Calculated properties

the bromine–palladium neutral-atom pair in isolation (lowest electronic state found, spin-unrestricted) was studied in scalar-relativistic r²SCAN, where its 2M_S at R = 0.8 Å equals 1, its 2M_S at R = 0.9 Å equals 1, its 2M_S at R = 1 Å equals 1, its 2M_S at R = 1.1 Å equals 1, its 2M_S at R = 1.2 Å equals 1 and its 2M_S at R = 1.3 Å equals 1.

the vanadium–indium neutral-atom pair in isolation (lowest electronic state found, spin-unrestricted) was studied in scalar-relativistic CCSD(T) (remark: unlike r2SCAN's), where its 2M_S at R = 0.45 Å equals 0.00, its 2M_S at R = 1.1 Å equals 2, its 2M_S at R = 1.3 Å equals 2 and its 2M_S at R = 2.4 Å equals 4.

Within scalar-relativistic r²SCAN, the hydrogen–tungsten neutral-atom pair in isolation (lowest electronic state found, spin-unrestricted) is found to have a 2M_S at R = 0.07 Å of 5, a 2M_S at R = 0.1 Å of 5, a 2M_S at R = 0.125 Å of 5, a 2M_S at R = 0.15 Å of 5, a 2M_S at R = 0.2 Å of 5 and a 2M_S at R = 0.25 Å of 5.

Within scalar-relativistic CCSD(T), the aluminum–cesium neutral-atom pair in isolation (lowest electronic state found, spin-unrestricted) (remark: unlike r2SCAN's) is found to have a 2M_S at R = 0.8 Å of 2, a 2M_S at R = 0.9 Å of 2 and a 2M_S at R = 1 Å of 2.

the chlorine–antimony neutral-atom pair in isolation (lowest electronic state found, spin-unrestricted) was studied in scalar-relativistic r²SCAN, where its 2M_S at R = 2 Å equals 2 and its 2M_S at R = 2.2 Å equals 2.

Within scalar-relativistic Hartree-Fock, an isolated pair of neutral K and Kr atoms (lowest electronic state found, spin-unrestricted) (remark: unlike r2SCAN's) is found to have a 2M_S at R = 0.9 Å of 3.

the iron–thallium neutral-atom pair in isolation (lowest electronic state found, spin-unrestricted) was studied in scalar-relativistic Hartree-Fock (remark: unlike r2SCAN's), where its 2M_S at R = 1.3 Å equals 7, its 2M_S at R = 1.4 Å equals 7, its 2M_S at R = 1.5 Å equals 7, its 2M_S at R = 1.6 Å equals 7, its 2M_S at R = 1.8 Å equals 7 and its 2M_S at R = 2 Å equals 7.

Within scalar-relativistic r²SCAN, the magnesium–tantalum neutral-atom pair in isolation (lowest electronic state found, spin-unrestricted) is found to have a 2M_S at R = 0.25 Å of 3, a 2M_S at R = 0.3 Å of 3, a 2M_S at R = 0.35 Å of 3, a 2M_S at R = 0.4 Å of 3, a 2M_S at R = 0.45 Å of 3 and a 2M_S at R = 0.5 Å of 3.

an isolated pair of neutral Ar and Sn atoms (lowest electronic state found, spin-unrestricted) was studied in scalar-relativistic r²SCAN, where its 2M_S at R = 1.2 Å equals 2, its 2M_S at R = 1.3 Å equals 2, its 2M_S at R = 1.4 Å equals 2, its 2M_S at R = 1.5 Å equals 2, its 2M_S at R = 1.6 Å equals 2 and its 2M_S at R = 1.8 Å equals 2.

Within scalar-relativistic PBE0, an isolated pair of neutral Zn and Rh atoms (lowest electronic state found, spin-unrestricted) (remark: unlike r2SCAN's) is found to have a 2M_S at R = 0.35 Å of 1 and a 2M_S at R = 0.45 Å of 1.

the magnesium–mercury neutral-atom pair in isolation (lowest electronic state found, spin-unrestricted) was studied in scalar-relativistic CCSD(T) (remark: unlike r2SCAN's), where its 2M_S at R = 0.8 Å equals 0.00, its 2M_S at R = 1.4 Å equals 0.00 and its 2M_S at R = 1.5 Å equals 0.00.

Within scalar-relativistic r²SCAN, the calcium–ruthenium neutral-atom pair in isolation (lowest electronic state found, spin-unrestricted) is found to have a 2M_S at R = 1.2 Å of 0.00, a 2M_S at R = 1.3 Å of 0.00, a 2M_S at R = 1.4 Å of 0.00, a 2M_S at R = 1.5 Å of 0.00, a 2M_S at R = 1.6 Å of 0.00 and a 2M_S at R = 1.8 Å of 2.

the arsenic–cadmium neutral-atom pair in isolation (lowest electronic state found, spin-unrestricted) was studied in scalar-relativistic r²SCAN, where its 2M_S at R = 1.4 Å equals 1, its 2M_S at R = 1.5 Å equals 1, its 2M_S at R = 1.6 Å equals 1, its 2M_S at R = 1.8 Å equals 1, its 2M_S at R = 2 Å equals 1 and its 2M_S at R = 2.2 Å equals 1.

Within scalar-relativistic MP2, the silicon–cesium neutral-atom pair in isolation (lowest electronic state found, spin-unrestricted) (remark: unlike r2SCAN's) is found to have a 2M_S at R = 1.1 Å of 1.

an isolated pair of neutral B and La atoms (lowest electronic state found, spin-unrestricted) was studied in scalar-relativistic r²SCAN, where its 2M_S at R = 1.2 Å equals 0.00, its 2M_S at R = 1.3 Å equals 0.00, its 2M_S at R = 1.4 Å equals 0.00, its 2M_S at R = 1.5 Å equals 0.00, its 2M_S at R = 1.6 Å equals 0.00 and its 2M_S at R = 1.8 Å equals 0.00.

Within scalar-relativistic r²SCAN, the chlorine–arsenic neutral-atom pair in isolation (lowest electronic state found, spin-unrestricted) is found to have a 2M_S at R = 0.5 Å of 4, a 2M_S at R = 0.6 Å of 2, a 2M_S at R = 0.7 Å of 2, a 2M_S at R = 0.8 Å of 2, a 2M_S at R = 0.9 Å of 2 and a 2M_S at R = 1 Å of 2.

the phosphorus–lutetium neutral-atom pair in isolation (lowest electronic state found, spin-unrestricted) was studied in scalar-relativistic ωB97M-V (remark: unlike r2SCAN's), where its 2M_S at R = 1.1 Å equals 0.00 and its 2M_S at R = 1.2 Å equals 0.00.

Within scalar-relativistic r²SCAN, the manganese–osmium neutral-atom pair in isolation (lowest electronic state found, spin-unrestricted) is found to have a 2M_S at R = 1.3 Å of 3, a 2M_S at R = 1.4 Å of 3, a 2M_S at R = 1.5 Å of 3, a 2M_S at R = 1.6 Å of 3 and a 2M_S at R = 1.8 Å of 3.

the argon–krypton neutral-atom pair in isolation (lowest electronic state found, spin-unrestricted) was studied in scalar-relativistic r²SCAN, where its 2M_S at R = 1.8 Å equals 0.00, its 2M_S at R = 2 Å equals 0.00, its 2M_S at R = 2.2 Å equals 0.00, its 2M_S at R = 2.4 Å equals 0.00, its 2M_S at R = 2.6 Å equals 0.00 and its 2M_S at R = 2.8 Å equals 0.00.

an isolated pair of neutral Zn and I atoms (lowest electronic state found, spin-unrestricted) was studied in scalar-relativistic r²SCAN, where its 2M_S at R = 1.3 Å equals 1, its 2M_S at R = 1.4 Å equals 1, its 2M_S at R = 1.5 Å equals 1, its 2M_S at R = 1.6 Å equals 1, its 2M_S at R = 1.8 Å equals 1 and its 2M_S at R = 2 Å equals 1.

an isolated pair of neutral Al and Mo atoms (lowest electronic state found, spin-unrestricted) was studied in scalar-relativistic r²SCAN, where its 2M_S at R = 0.5 Å equals 1, its 2M_S at R = 0.6 Å equals 1, its 2M_S at R = 0.8 Å equals 1, its 2M_S at R = 0.9 Å equals 1, its 2M_S at R = 1 Å equals 1 and its 2M_S at R = 1.1 Å equals 1.

Within scalar-relativistic r²SCAN, a free pair of neutral krypton atoms (lowest electronic state found, spin-unrestricted) is found to have a 2M_S at R = 3.75 Å of 0.00.

Within scalar-relativistic PBE0, the rhodium–tellurium neutral-atom pair in isolation (lowest electronic state found, spin-unrestricted) (remark: unlike r2SCAN's) is found to have a 2M_S at R = 0.5 Å of 3 and a 2M_S at R = 1.5 Å of 3.

the barium–thallium neutral-atom pair in isolation (lowest electronic state found, spin-unrestricted) was studied in scalar-relativistic r²SCAN, where its 2M_S at R = 2.8 Å equals 3.